Simulation summary

* Zr₄Rh₇Ge₆ in Im3̄m: r2SCAN calculated energy band gap 0.0 eV
* SrRh in Cmcm: PBE calculated energy band gap 0.0 eV